[a learned potential, on a structure that the potential relaxed and DFT didn't] CaNi₄Be₈ (space group I4/mmm): MLIP-relaxed volume (no DFT relaxation) = 10.26 Å³/atom, ΔEf with both energy and relaxation from an ML potential instead of DFT = -0.166 eV atom⁻¹, MLIP energy above competing phases (MLIP-relaxed structure, no DFT relaxation) = 154 meV/atom
[r2SCAN+rVV10] Ti₂Te₃ (space group Pbcn): volume = 26 Å³/atom
[r²SCAN] Nb₅N₄ (space group Cm): calculated band gap Eg = 0.0 eV; vs measured: NbN0.80 (alloy): band gap = 0 eV (metallic, no gap)
[r²SCAN] ZnGa₂Sb₂Te (space group Imm2), (010)-oriented surface: E_surf = 0.4 J/m^2